Calculated properties

* bare W(110), reaction C5H14NSi* → CH2* + C4H12NSi* at a full inhibitor layer of (dimethylamino)trimethylsilane (bound by SiMe3(NMe2) → SiC5H14N* + ½ H2; 2.0 per nm²), 1.48 nm² cell: transition-state theory on optB88-vdW//r2SCAN+rVV10 (remark: r2SCAN+rVV10 missed its lab check on layers' densities and losses; the products may lie far above their lowest places; with estimated vibrations) log10(k$_{rev}$/s⁻¹) at 250 °C 9.7
* bare Ru(0001), reaction TiBr4 → TiBr3* + Br* at a full inhibitor layer of aniline (bound by aniline → C6H6N* + ½ H2; 1.9 per nm²), 1.57 nm² cell, gas at 10 Pa: transition-state theory on r2SCAN+rVV10 (remark: not checked against measurements; from a constrained structure, not a true saddle; with estimated vibrations) log10(k$_{rev}$/s⁻¹) at 400 °C 11.4, log10 of the reaction probability per surface collision at 400 °C 0.0
* bare Mo(110) surface, reaction C2H5S* → C2H5* + S* at a full inhibitor layer of diethyl sulfide (bound by Et2S → C2H5S* + C2H5*; 2.6 per nm²), lateral cell area: 1.54 nm²: transition-state theory on optB88-vdW//r2SCAN+rVV10 (remark: r2SCAN+rVV10 missed its lab check on layers' densities and losses; other bonds change too; the products may lie far above their lowest places; the reference surface relaxed to a lower form; with estimated vibrations) log10(k$_{rev}$/s⁻¹) at 250 °C 3.5
* bare Cu(100), reaction HfCp(NMe2)3 → C11H22HfN3* + H* (by C-H scission; HfCp(NMe2)3 = (cyclopentadienyl)tris(dimethylamido)hafnium), 1.01 nm² cell, gas at 10 Pa: transition-state theory on rev-vdW-DF2//r2SCAN+rVV10 (remark: this method missed its lab check on sticking probabilities; crowded by its periodic images) log10(k$_{rev}$/s⁻¹) at 250 °C 6.7, log10 of the reaction probability per surface collision at 250 °C -8.2